Calculated properties

When F at the Σ3 (112)[1-10] symmetric tilt grain boundary in fcc Cu (one solute atom per 0.63 nm²) is calculated with RPBE (remark: only its sign in r2SCAN was checked against measurements), the free-surface minus interface segregation energy per solute atom (Rice-Wang, negative = embrittling), with the solute at its as-cleaved surface site is -1.60 eV.

We ran r2SCAN on Ta-for-Al substitution at the Σ5 (310)[001] symmetric tilt grain boundary in NiAl of CsCl type (one solute per 0.78 nm² of boundary area) (remark: not checked against measurements; the host has moments that may be an artifact) and found that its Rice-Wang change in work of separation per solute atom, solute at its most stable site on either fracture surface (negative if embrittling) is 0.22 eV, its ΔW_sep (solute at its lowest-energy fracture-surface site) is 0.05 J m-2 and its surface segregation energy from a substitutional site in bulk NiAl, solute at its most stable site on either fracture surface (negative if bound) is -0.29 eV.

We ran PBEsol on interstitial O at the coincidence interface of tetragonal MoSi2(110) with Ru(0001) (1 solute per 1.24 nm², 7:19 surface unit cell match, twist angle 4.2°, Ru strain 1.6% and 1.3%) (remark: the same calculation in r2SCAN missed its lab check; an idealized interface, with no sites tried inside the Ru; the conductor would break within itself first) and found that its Rice-Wang strengthening energy per solute atom (positive = strengthening, negative = embrittling), solute remaining on the Ru surface is -2.78 eV.

We ran RPBE on C on the Si site at the (103)[010] symmetric tilt grain boundary in C11b WSi2 (one solute per 1.00 nm² of boundary area) (remark: not checked against measurements) and found that its free-surface minus interface segregation energy per solute atom (Rice-Wang, negative = embrittling), with the solute at its as-cleaved surface site is -0.79 eV.

When interstitial H at the coincidence interface of Si-terminated CoSi2(111) with two sheets of graphene (1.10 nm² per solute atom, 3:7 coincidence of surface unit cells, 10.9° in-plane rotation, strain in graphene of 0.1% and 0.1%) is calculated with RPBE+D4 (remark: the same calculation in r2SCAN missed its lab check; an idealized interface, with no sites tried inside the graphene), the segregation-induced change in the ideal work of separation per solute atom left on the graphene side (Rice-Wang, negative = embrittling) is 2.04 eV.

When Ti at the Σ7 (321)[-111] STGB of bcc Mo (one solute per 0.93 nm² of boundary area) is calculated with PBEsol (remark: only its sign in r2SCAN was checked against measurements), the Rice-Wang change in work of separation per solute atom, solute at its most stable site on either fracture surface (negative if embrittling) is -0.09 eV.

We ran RPBE on Ni at the Σ5 (001) twist grain boundary in fcc Rh (one solute per 0.72 nm² of boundary area) (remark: only its sign in r2SCAN was checked against measurements) and found that its Rice-Wang change in work of separation per solute atom, solute at its most stable site on either fracture surface (negative if embrittling) is -0.05 eV.

We ran rev-vdW-DF2 on Cl substituting for Sc at the coincidence interface of Al3Sc(111) with two sheets of graphene (0.87 nm² per solute atom, 3:16 coincidence of surface unit cells, 30° in-plane rotation, strain in graphene of 1.8% and 1.8%) (remark: the same calculation in r2SCAN missed its lab check; an idealized interface, with no sites tried inside the graphene) and found that its ΔW_sep per solute atom (Rice-Wang), solute on the Al3Sc fracture surface, negative for embrittlement is -0.44 eV.

We ran RPBE on C at the Σ9 symmetric tilt boundary with GB plane (114) and tilt axis [1-10] in bcc W (one solute per 0.85 nm² of boundary area) (remark: only its sign in r2SCAN was checked against measurements) and found that its free-surface minus interface segregation energy per solute atom (Rice-Wang, negative = embrittling), with the solute at its as-cleaved surface site is 0.28 eV.

When Cl substituting for Ru at the metastable form of the coincidence interface of RuAl(110) with O-terminated α-quartz SiO2(0001) (one solute atom per 1.26 nm², matched at 10:6 surface cells, rotated by 0°, SiO2 strained by 1.1% and -1%) is calculated with r2SCAN (remark: this method missed its lab check; an idealized interface, with no sites tried inside the SiO2; the partner has distorted; the clean interface may be only metastable; a lower, rearranged form isn't counted; the host has moments that may be an artifact; the interface was relaxed in a higher electronic state; the conductor would break within itself first; the fracture surfaces are metastable; the bare oxygen-rich face may have a lower form), the ΔW_sep per solute atom (Rice-Wang), solute on the RuAl fracture surface, negative for embrittlement is -0.75 eV and the change in Griffith work of interfacial separation due to the solute, per unit area, solute on the RuAl free surface after cleavage is -0.10 J m-2.

We ran r2SCAN on the Cr-doped (10-12)[1-210] symmetric tilt GB in hcp Ru (one solute per 0.69 nm² of boundary area) (remark: only its sign was checked against measurements) and found that its Rice-Wang change in work of separation per solute atom, solute at its most stable site on either fracture surface (negative if embrittling) is -0.07 eV and its ΔW_sep (solute at its lowest-energy fracture-surface site) is -0.02 J m-2.

When O at the Mo/TiN coincidence phase boundary, (110) plane of Mo against the N-terminated (111) plane of TiN (area per solute 0.98 nm², supercell with 14:13 surface cells, rotation angle 0.8°, in-plane strains in TiN of 0.2% and -2.7%) is calculated with RPBE (remark: the same calculation in r2SCAN missed its lab check; an idealized interface, with no sites tried inside the TiN; the fracture surfaces are metastable), the Rice-Wang strengthening energy per solute atom (positive = strengthening, negative = embrittling), solute remaining on the Mo surface is -2.59 eV.

We ran PBEsol on Ti at the coincidence interface of Ru(0001) with TiN(001) (one solute atom per 1.01 nm², matched at 16:11 surface cells, rotated by 4.3°, TiN strained by 3.1% and -0.2%) (remark: the same calculation in r2SCAN missed its lab check; an idealized interface, with no sites tried inside the TiN) and found that its ΔW_sep per solute atom (Rice-Wang), solute on the TiN fracture surface, negative for embrittlement is 3.72 eV.

When C occupying Si sites at the coincidence-lattice interface of B20-structured CoSi(001) against Ti-terminated TiN(111) (area per solute 1.15 nm², supercell with 6:15 surface cells, rotation angle 0°, in-plane strains in TiN of 1.5% and -2.4%) is calculated with r2SCAN (remark: this method missed its lab check; an idealized interface, with no sites tried inside the TiN; may not be fully relaxed; the host has moments that may be an artifact; the interface was relaxed in a higher electronic state; the conductor would break within itself first), the ΔW_sep per solute atom (Rice-Wang), solute on the CoSi fracture surface, negative for embrittlement is 0.92 eV and the change in Griffith work of interfacial separation due to the solute, per unit area, solute on the CoSi free surface after cleavage is 0.13 J m-2.

When interstitial B at the coincidence interface of C54 TiSi2(001) with Si-terminated 3C-SiC(111) (a single solute atom per 0.59 nm², 3:7 in-plane cell ratio, misoriented by 10.7°, SiC strained 1.6%/1%, shortest axis taken as a and longest as c) is calculated with PBEsol (remark: the same calculation in r2SCAN missed its lab check; an idealized interface, with no sites tried inside the SiC; a lower, rearranged form isn't counted), the ΔW_sep per solute atom (Rice-Wang), solute on the TiSi2 fracture surface, negative for embrittlement is -0.20 eV.

When C substituting for Si at the coincidence interface of Si-terminated CoSi2(111) with Si-terminated 3C-SiC(111) (one solute atom per 1.10 nm², matched at 9:13 surface cells, rotated by 13.9°, SiC strained by 1.5% and 1.5%) is calculated with PBEsol (remark: the same calculation in r2SCAN missed its lab check; an idealized interface, with no sites tried inside the SiC; includes a transfer of charge that parted faces wouldn't have), the ΔW_sep per solute atom (Rice-Wang), solute on the SiC fracture surface, negative for embrittlement is 0.39 eV.